regular Si-Si bond with added 2 H near the interface of SiO2 on Si(001), 0.2 Å into the amorphous SiO2 from interface 2 by HISS (remark: one site in one model; shallow levels aren't counted) -> charge state stable for all Fermi levels in the Si band gap 0.00 e